Calculated properties

- reaction SiH3CH3* → CH3* + SiH3* on Si-terminated CoSi2(111) precovered with 3.4 acac per nm², 1.49 nm² cell, acac: acetylacetonate: harmonic transition-state theory on RPBE//rev-vdW-DF2 (remark: the layer has a lower arrangement that the search missed; the surface itself rearranges; the layer rearranges into a higher form than its reference, and a lower one may exist; the barrier may be too low, as DFT didn't follow the whole path) log10 of the reaction probability per collision from the gas (300 °C, if the layer doesn't block it) -26.2
- surface-hydroxylated anatase TiO$_{2}$(001) (4.7 OH_t/nm²), N atom (bonded to H and 2 C, and to Ti of the surface) of intact adsorbed HNMe2, coverage = 0.78/nm2: HSE06 ΔSCF on r2SCAN+rVV10 geometries (remark: not checked against measurements; the real surface's full reconstruction is left out; at best metastable, as a reacted form is lower) core-level N 1s binding-energy shift (relative to N bonded to H and 2 C in gaseous HNMe2) 0.71 eV